Simulation summary

TiCoAl (Cmcm), (001) surface, 10.0 Å film / GGA-PBEsol / surface formation energy 2.2 J m-2
HfMn$_6$Sn$_6$ (P6/mmm), (10-11)-oriented surface, 8.2 Å film / PET-OMat-S (machine-learned potential) / surface formation energy 1.0 J m-2
Sr$_2$RuH$_6$ (Fm-3m), (110)-oriented surface, 10.6 Å film / PET-OMAD-S (machine-learned potential) / surface formation energy 0.7 J m-2
LaAu$_2$ (Imma), (110)-oriented surface, 9.8 Å film / r²SCAN / surface formation energy 1.0 J m-2
YNi$_2$In (P6$_3$/mmc), (10-10)-oriented surface, 11.3 Å film / HSE12s (remark: doubtful: it includes the strain energy of another functional's geometry) / surface formation energy 1.6 J m-2
Sr$_2$CaZn$_9$ (C2/m), (100)-oriented surface, 13.5 Å film / GGA-PBEsol / surface formation energy 0.7 J m-2
Ti4MoCo3 (P4/mmm), (110) surface, 6.4 Å film / HSE12 (remark: doubtful: it includes the strain energy of another functional's geometry) / surface formation energy 2.2 J m-2
Y4BiTe3 (I4/mmm), (100) surface, 15.3 Å film / r²SCAN / surface formation energy 0.4 J m-2